LAK on r²SCAN geometries run on amorphous form of InGaZnO4, O atom (neighbours Ga at 1.87 Å (which has 4 O), Zn at 1.89 Å (4 O), Zn at 1.96 Å (4 O); 2.54 Å from the defect) at an O vacancy (charge 0; the missing O was bonded to 1 In and 3 Zn; nearest metals In at 1.6 Å, Zn at 1.8 Å, Zn at 2.2 Å, Zn at 2.6 Å and In at 3.2 Å) (remark: such values missed their lab check; a learned potential made the glass) finished: quadrupole coupling C_Q of ¹⁷O = -4.10 MHz, field-gradient asymmetry η = 0.69